Calculated properties

HSE06 + SOC run on Ga₀.₅Al₀.₅Sb/Ga₀.₆₂₅Al₀.₃₇₅Sb interface on InP₀.₆₈₇₅Sb₀.₃₁₂₅(001) finished: electron barrier from the first layer into the second = -0.0581 eV, hole barrier from the first layer into the second = -0.0551 eV, calculated first layer's gap = 1.18 eV, calculated second layer's gap = 1.06 eV
HSE06 + SOC run on Hg₀.₂₅Cd₀.₆₈₇₅Mg₀.₀₆₂₅Te/Al₀.₂₅In₀.₇₅Sb interface on InSb(110) (remark: this method failed a lab check: barrier for electrons) finished: electron barrier from the first layer into the second = -0.0585 eV
HSE06 + SOC run on Ga₀.₁₈₇₅In₀.₈₁₂₅As/In₀.₆₈₇₅Al₀.₂₅Ga₀.₀₆₂₅As₀.₉₃₇₅Sb₀.₀₆₂₅ interface on InP(001) finished: electron barrier from the first layer into the second = 0.280 eV, hole barrier from the first layer into the second = 0.0527 eV, calculated first layer's gap = 0.421 eV, calculated second layer's gap = 0.754 eV
HSE06 + SOC run on Al0.5Ga0.5As0.5625P0.4375/In0.5625Ga0.4375As0.25P0.75 on GaAs(110) finished: electron barrier from the first layer into the second = -0.253 eV, hole barrier from the first layer into the second = -0.178 eV, calculated first layer's gap = 1.97 eV, calculated second layer's gap = 1.54 eV
HSE06 + SOC run on In0.4375Al0.5625As0.75P0.25/In0.0625Ga0.9375As0.875P0.125 on GaAs(110) finished: electron barrier from the first layer into the second = -0.0479 eV, hole barrier from the first layer into the second = -0.199 eV, calculated first layer's gap = 1.57 eV, calculated second layer's gap = 1.32 eV
HSE06 + SOC run on Al0.375Ga0.625N/In0.125Al0.875N on AlN(0001) finished: electron barrier from the first layer into the second = 0.141 eV, calculated first layer's gap = 4.13 eV, calculated second layer's gap = 4.46 eV
HSE06 + SOC run on GaSb/Ga₀.₆₂₅Al₀.₃₇₅Sb interface on InP₀.₆₈₇₅Sb₀.₃₁₂₅(001) finished: electron barrier from the first layer into the second = 0.291 eV, hole barrier from the first layer into the second = 0.163 eV, calculated first layer's gap = 0.610 eV, calculated second layer's gap = 1.06 eV
HSE06 + SOC run on Al0.9375In0.0625N/AlN interface on Al0.9375In0.0625N(0001) finished: electron barrier from the first layer into the second = 0.457 eV, calculated first layer's gap = 4.95 eV, calculated second layer's gap = 5.45 eV
HSE06 + SOC run on Al₀.₁₂₅In₀.₈₇₅As/AlSb₀.₃₁₂₅As₀.₆₈₇₅ interface on InP(001) finished: electron barrier from the first layer into the second = 0.785 eV, hole barrier from the first layer into the second = 0.138 eV, calculated first layer's gap = 0.600 eV, calculated second layer's gap = 1.52 eV
HSE06 + SOC run on Ga₀.₉₃₇₅In₀.₀₆₂₅P/GaP₀.₈₁₂₅As₀.₁₈₇₅ interface on AlAs₀.₄₃₇₅P₀.₅₆₂₅(001) finished: electron barrier from the first layer into the second = 0.0443 eV, hole barrier from the first layer into the second = -0.0838 eV, calculated first layer's gap = 1.96 eV, calculated second layer's gap = 1.92 eV
HSE06 + SOC run on Sn0.09375Ge0.90625/Ge interface on Sn0.09375Ge0.90625(001) finished: electron barrier from the first layer into the second = 0.117 eV, hole barrier from the first layer into the second = 0.0255 eV, calculated first layer's gap = 0.363 eV, calculated second layer's gap = 0.506 eV
HSE06 + SOC run on Ga₀.₃₇₅In₀.₆₂₅As/In₀.₃₇₅Al₀.₅Ga₀.₁₂₅As interface on InP(110) finished: electron barrier from the first layer into the second = 0.504 eV, hole barrier from the first layer into the second = 0.273 eV, calculated first layer's gap = 0.553 eV, calculated second layer's gap = 1.33 eV
HSE06 + SOC run on Al₀.₁₂₅Ga₀.₈₇₅As₀.₄₃₇₅Sb₀.₅₆₂₅/Al₀.₄₃₇₅In₀.₅₆₂₅As interface on InP(001) finished: electron barrier from the first layer into the second = -0.204 eV, hole barrier from the first layer into the second = 0.636 eV, calculated first layer's gap = 0.861 eV, calculated second layer's gap = 1.29 eV
HSE06 + SOC run on In₀.₆₂₅Ga₀.₃₇₅P₀.₆₂₅Sb₀.₃₇₅/Cd₀.₈₁₂₅Mg₀.₁₈₇₅S₀.₈₇₅Te₀.₁₂₅ interface on AlAs₀.₅₆₂₅Sb₀.₄₃₇₅(110) (remark: this method failed a lab check: barrier for electrons) finished: electron barrier from the first layer into the second = -0.223 eV
HSE06 + SOC run on AlP/GaP interface on Al₀.₁₂₅Ga₀.₈₇₅P(110) finished: electron barrier from the first layer into the second = 0.605 eV, hole barrier from the first layer into the second = -0.588 eV, calculated first layer's gap = 2.20 eV, calculated second layer's gap = 2.22 eV; vs experiment: the interface of AlP with GaP (zincblende): valence band offset 0.55 eV (GaP's edge is the higher)
a dielectric-dependent hybrid + SOC run on PbSnO₃/Pb₀.₅Sr₀.₅HfO₃ interface on LaInO₃(001) (remark: this method failed a lab check: barrier for electrons) finished: electron barrier from the first layer into the second = 1.64 eV
HSE06 + SOC run on In₀.₈₁₂₅Ga₀.₁₈₇₅As₀.₃₁₂₅P₀.₆₈₇₅/In₀.₈₁₂₅Ga₀.₁₈₇₅As₀.₅P₀.₅ interface on InAs₀.₆₂₅P₀.₃₇₅(001) finished: electron barrier from the first layer into the second = -0.0652 eV, hole barrier from the first layer into the second = -0.0478 eV, calculated first layer's gap = 0.859 eV, calculated second layer's gap = 0.746 eV
HSE06 + SOC run on Cd₀.₈₇₅Zn₀.₁₂₅Te/Mg₀.₇₅Zn₀.₂₅Te interface on Zn₀.₂₅Cd₀.₇₅Te(001) finished: electron barrier from the first layer into the second = 0.729 eV, hole barrier from the first layer into the second = 0.540 eV, calculated first layer's gap = 1.30 eV, calculated second layer's gap = 2.57 eV
HSE06 + SOC run on Ge₀.₃₁₂₅Si₀.₆₈₇₅/Ge interface on Si(001) finished: electron barrier from the first layer into the second = 0.291 eV, hole barrier from the first layer into the second = -0.731 eV, calculated first layer's gap = 0.896 eV, calculated second layer's gap = 0.455 eV
HSE06 + SOC run on GaSb/In0.875Ga0.125As on GaSb(001) finished: electron barrier from the first layer into the second = -0.881 eV, hole barrier from the first layer into the second = 0.510 eV, calculated first layer's gap = 0.589 eV, calculated second layer's gap = 0.218 eV
HSE06 + SOC run on Ge0.9375Sn0.0625/Hg0.125Mg0.875S0.75Se0.25 on In0.3125Ga0.6875As(110) (remark: this method failed a lab check: barrier for electrons) finished: electron barrier from the first layer into the second = 0.230 eV
HSE06 + SOC run on GaSb/Ga₀.₅Al₀.₅Sb interface on GaSb(001) finished: electron barrier from the first layer into the second = 0.371 eV, hole barrier from the first layer into the second = 0.224 eV, calculated first layer's gap = 0.589 eV, calculated second layer's gap = 1.18 eV
HSE06 + SOC run on GaSb/Cd₀.₆₂₅Mg₀.₃₇₅S₀.₁₂₅Se₀.₈₇₅ interface on InAs(110) (remark: this method failed a lab check: barrier for electrons) finished: electron barrier from the first layer into the second = -0.402 eV
HSE06 + SOC run on Ga₀.₇₅Al₀.₂₅Sb/GaSb₀.₈₇₅As₀.₁₂₅ interface on InAs(001) finished: electron barrier from the first layer into the second = -0.341 eV, hole barrier from the first layer into the second = -0.0704 eV, calculated first layer's gap = 0.898 eV, calculated second layer's gap = 0.487 eV